First-principles data

Compound  Functional  Remark  Hole barrier [eV]
Ga3Y on amorphous HfO2  r2SCAN with HSE06 band edges  a learned potential made the glass; doubtful  4.43
HfTe5(010) contact on PoO2(111)  r2SCAN+rVV10 with HSE06 band edges  this method failed a lab check: a barrier's change between two metals on one substrate  2.03
Mg(0001)–single-layer Bi2Se3 interface  r2SCAN+rVV10 with HSE06 band edges  the sheet didn't stay whole; this method failed a lab check: a barrier's change between two contacts, against spectra  1.74
Zn3Sb/a-HfO2  r2SCAN with HSE06 band edges  a learned potential made the glass; doubtful  3.91
Hf3Al/a-ZrO2  r2SCAN with HSE06 band edges  a learned potential made the glass; doubtful  4.20
Al(100) contact on Bi2OS2(001)  r2SCAN+rVV10 with HSE06 band edges  this method failed a lab check: a barrier's change between two metals on one substrate  1.66
monolayer Bi2Se3 on NiAl(110)  r2SCAN+rVV10 with HSE06 band edges  the sheet didn't stay whole; this method failed a lab check: a barrier's change between two contacts, against spectra  1.71
Ni3Cu/a-SiO2  r2SCAN with HSE06 band edges  a learned potential made the glass; doubtful  4.99
PbPd on amorphous ZrO2  r2SCAN with HSE06 band edges  a learned potential made the glass; doubtful  3.71
GaLa/a-ZrO2  r2SCAN with HSE06 band edges  a learned potential made the glass; doubtful  4.33
W3Ba/a-Al2O3  r2SCAN with HSE06 band edges  a learned potential made the glass; doubtful  5.12
CoHf on amorphous ZrO2  r2SCAN with HSE06 band edges  a learned potential made the glass; doubtful  4.08
Hf3Au/a-HfO2  r2SCAN with HSE06 band edges  a learned potential made the glass; doubtful  4.39
LaH2(110) contact on PbTe(110), coincidence cell 2  r2SCAN+rVV10 with HSE06 band edges  this method failed a lab check: a barrier's change between two metals on one substrate  0.993
Cu(110) contact on PbSe(110), coincidence cell 2  r2SCAN+rVV10 with HSE06 band edges  this method failed a lab check: a barrier's change between two metals on one substrate  0.291
AgNb/a-HfSiO4  r2SCAN with HSE06 band edges  a learned potential made the glass; doubtful  4.74
Cr3Al on amorphous Al2O3  r2SCAN with HSE06 band edges  a learned potential made the glass; doubtful  4.39
Al3Sb on amorphous ZrO2  r2SCAN with HSE06 band edges  a learned potential made the glass; doubtful  4.26
Sc/a-Al2O3  r2SCAN with HSE06 band edges  a learned potential made the glass; doubtful  4.90
Ta3La on amorphous HfO2  r2SCAN with HSE06 band edges  a learned potential made the glass; doubtful  4.61
Ag(110) contact on TlBiS2(10-14)  r2SCAN+rVV10 with HSE06 band edges  this method failed a lab check: a barrier's change between two metals on one substrate  0.768
a-Al2Ba2O5/4H-SiC interface  r2SCAN with hybrid band edges  a learned potential made the glass  1.64
GdSb(100) contact on PbS(100)  r2SCAN+rVV10 with HSE06 band edges  this method failed a lab check: a barrier's change between two metals on one substrate; 4f levels left out  0.900
Pd3Zr/a-SiO2  r2SCAN with HSE06 band edges  a learned potential made the glass; doubtful  4.99
Mg3Ti on amorphous SiO2  r2SCAN with HSE06 band edges  a learned potential made the glass; doubtful  5.84
Zr3In/a-ZrO2  r2SCAN with HSE06 band edges  a learned potential made the glass; doubtful  4.20
PdY/a-HfO2  r2SCAN with HSE06 band edges  a learned potential made the glass; doubtful  4.46
ScY on amorphous ZrO2  r2SCAN with HSE06 band edges  a learned potential made the glass; doubtful  4.25
MoTi on amorphous HfO2  r2SCAN with HSE06 band edges  a learned potential made the glass; doubtful  4.18
SrTa/a-ZrO2  r2SCAN with HSE06 band edges  a learned potential made the glass; doubtful  4.30
monolayer BiOCl on NbSe2  r2SCAN+rVV10 with HSE06 band edges  this method failed a lab check: a barrier's change between two contacts, against spectra  2.46
a-Al0.5Sc0.5O0.91N0.39/GaN interface  r2SCAN with hybrid band edges  a learned potential made the glass  0.371